Computed values

According to BEEF-vdW, CaYGe2 (Amm2) (on the lattice of CaYSi2) has a DOS near E$_{F}$ (about ±0.2 eV) of 0.539 states/eV per atom and an average v$_{F}$ of 3.701 10⁵ m/s.
At the PET-OMAD-S (machine-learned potential) level, RbNaSc2S4 (P-6m2) shows a lowest optical-branch frequency at the BZ center (negative for an imaginary mode) of 55.14 cm-1.
At the DFT-PBEsol level, In$_{4}$GaPAs$_{4}$ (R3m) (+3% biaxial strain in the (0001) plane) shows a volume of 27.6 Å3/atom.
At the HSE06+D3(BJ) level, Hf$_{3}$S$_{5}$Se (Cm) shows a lowest optical-branch frequency at the BZ center (negative for an imaginary mode) of 54.21 cm-1.